First-principles data

| formula | space group | system | method | remark | result |
|---|---|---|---|---|---|
| Sc5RhGa4 | P4/mmm | (101) surface, 12.9 Å film | HSE12 | doubtful | mean density of states in a window of roughly ±0.2 eV centred on E$_{F}$ 0.256 states/eV per atom |
| YOs2Si2 | I4/mmm | (100) surface, 8.2 Å film | hybrid DFT (HSE06) | - | mean density of states in a window of roughly ±0.2 eV centred on E$_{F}$ 0.534 states/eV per atom |
| intermetallic CaCu$_{2}$Al$_{2}$ | I4/mmm | (100) slab, 8.3 Å thick film | DFT (r2SCAN) | doubtful | mean density of states in a window of roughly ±0.2 eV centred on E$_{F}$ 0.484 states/eV per atom |
| Co3Ni | Pmmn | (100) surface, 4.0 Å film | hybrid DFT (HSE06) | doubtful: the cells may be in different spin or electronic states, so their differences needn't come from the stated change | mean density of states in a window of roughly ±0.2 eV centred on E$_{F}$ 0.238 states/eV per atom; spin polarisation in the vicinity of the Fermi level -5.04 %; largest local magnetic moment (spin contribution) 2.135 μB |
| ordered ScAs$_{0.5}$Sb$_{0.5}$ | P4/mmm | (110) slab, 16.9 Å thick film | WC | - | mean density of states in a window of roughly ±0.2 eV centred on E$_{F}$ 0.118 states/eV per atom |
| ordered MnAs$_{0.5}$Sb$_{0.5}$ | P$\bar{6}$m2 | - | DFT (PBEsol) | - | mean density of states in a window of roughly ±0.2 eV centred on E$_{F}$ 0.644 states/eV per atom; Fermi velocity averaged over the Fermi surface 3.247 10⁵ m/s; spin polarisation in the vicinity of the Fermi level -28.04 %; largest local magnetic moment (spin contribution) 2.769 μB |
| intermetallic Sc$_{2}$Hf$_{2}$Zr | R$\bar{3}$m | (0001) slab, 13.0 Å thick film | DFT (r2SCAN) | - | mean density of states in a window of roughly ±0.2 eV centred on E$_{F}$ 2.007 states/eV per atom |
| intermetallic BaMgAu$_{2}$Al$_{2}$ | P$\bar{3}$m1 | (11$\bar{2}$0) slab, 4.5 Å thick film | DFT (r2SCAN) | - | mean density of states in a window of roughly ±0.2 eV centred on E$_{F}$ 0.513 states/eV per atom |